r2SCAN+U shifted to the HSE06 gap predicts that MnO5S (Pnma, #62) has a refractive index at long wavelengths of 2.22, an electronic permittivity of 4.91, a refractive index at 589 nm of 2.57, a birefringence at long wavelengths of 0.468, a birefringence at 589 nm of 0.598 and an onset of direct absorption at 1 per μm of 2.08 eV.
r2SCAN+U shifted to the HSE06 gap predicts that CdNi4O8 (R-3m, #166) has a refractive index at long wavelengths of 2.54, an electronic permittivity of 6.45, a refractive index at 589 nm of 2.88, a birefringence at long wavelengths of 0.397, a birefringence at 589 nm of 0.530 and an onset of direct absorption at 1 per μm of 2.00 eV.
r2SCAN+U shifted to the HSE06 gap gives FeO12P3SnSr (R-3, #148) a refractive index at long wavelengths of 1.68, an electronic permittivity of 2.82, a refractive index at 589 nm of 1.71, a birefringence at long wavelengths of 0.023, a birefringence at 589 nm of 0.023 and a Abbe number of 38.
r2SCAN shifted to the HSE06 gap predicts that SrAg2F4 (C2/m) has a refractive index at long wavelengths of 1.59, an electronic permittivity of 2.52, a refractive index at 589 nm of 1.61, a birefringence at long wavelengths of 0.058, a birefringence at 589 nm of 0.069 and a Abbe number of 32.
r2SCAN shifted to the HSE06 gap predicts that NaMgAsO4 (Pnma) has a refractive index at long wavelengths of 1.65, an electronic permittivity of 2.74, a refractive index at 589 nm of 1.67, a birefringence at long wavelengths of 0.044, a birefringence at 589 nm of 0.046 and a Abbe number of 56.
r2SCAN shifted to the HSE06 gap predicts that MgGaAlS4 (Imma) has a refractive index at long wavelengths of 2.41, an electronic permittivity of 5.79, a refractive index at 589 nm of 2.56, a birefringence at long wavelengths of 0.023, a birefringence at 589 nm of 0.052 and an onset of direct absorption at 1 per μm of 2.21 eV.
r2SCAN+U shifted to the HSE06 gap gives Fe3Mn2NbO24P6 (R3, #146) a refractive index at long wavelengths of 1.80, an electronic permittivity of 3.24, a refractive index at 589 nm of 1.85, a birefringence at long wavelengths of 0.025, a birefringence at 589 nm of 0.024 and a Abbe number of 20.
r2SCAN+rVV10 shifted to the HSE06 gap predicts that In2Mg2Se5 (P-3m1, #164) has a refractive index at long wavelengths of 2.54, an electronic permittivity of 6.45, a refractive index at 589 nm of 2.77, a birefringence at long wavelengths of 0.230, a birefringence at 589 nm of 0.392 and an onset of direct absorption at 1 per μm of 1.84 eV.